Rb2S (rubidium sulfide) [Pnma], wavelength: 266, thickness: 1000, diameter: 30, bias: 2, gap: G0W0, bands: semilocal / G₀W₀@r²SCAN, with r²SCAN's spin-orbit correction / calculated band gap in the photodiode: 4.06 eV
Mg2CdO3 [I4/mmm], wavelength: 470, thickness: 500, diameter: 20, bias: 1.2, gap: HSE06, bands: semilocal / HSE06, with r²SCAN's spin-orbit correction / calculated band gap in the photodiode: 2.75 eV
CsMg4Sb2P [P4/mmm], wavelength: 355, thickness: 2000, diameter: 80, bias: 5, gap: HSE06, bands: semilocal, electron mobility: 200 / HSE06, with r²SCAN's spin-orbit correction (remark: with an input set by hand) / calculated band gap in the photodiode: 1.19 eV
AgCdAlTe3 [Cm], wavelength: 540, thickness: 2000, diameter: 50, bias: 3, gap: HSE06, bands: semilocal / HSE06, with r²SCAN's spin-orbit correction / calculated band gap in the photodiode: 1.21 eV
ordered Mg0.2Cd0.8Te0.2S0.8 [I-4], wavelength: 670, thickness: 2500, diameter: 30, bias: 5, gap: HSE06, bands: semilocal / HSE06, with r²SCAN's spin-orbit correction / calculated band gap in the photodiode: 2.19 eV
orthorhombic zinc germanium nitride, wavelength: 355, thickness: 2000, diameter: 50, bias: 3, gap: HSE06, bands: semilocal, shift: 0.12 / HSE06, with r²SCAN's spin-orbit correction and a shift set by hand (remark: with an input set by hand) / calculated band gap in the photodiode: 3.40 eV
Cd4ZnTe5 [R3m] / HSE06, with r²SCAN's spin-orbit correction / calculated band gap in the photodiode: 1.41 eV
ilmenite-type CuVO3 [R-3] / HSE06, without spin-orbit coupling / calculated band gap in the photodiode: 1.58 eV
SiSe2 (silicon diselenide) [P21/c], wavelength: 280, thickness: 2000, diameter: 50, bias: 3, gap: HSE06, bands: semilocal / HSE06, with r²SCAN's spin-orbit correction / calculated band gap in the photodiode: 3.08 eV
Bi4(P2Se6)3 [P21/c] / HSE06, with r²SCAN's spin-orbit correction / calculated band gap in the photodiode: 1.56 eV
AuScS2 [R-3m], wavelength: 700, thickness: 2000, diameter: 50, bias: 3, gap: HSE06, bands: semilocal / HSE06, with r²SCAN's spin-orbit correction / calculated band gap in the photodiode: 2.06 eV
arsenopyrite-type RuSbS / HSE06, with r²SCAN's spin-orbit correction / calculated band gap in the photodiode: 1.55 eV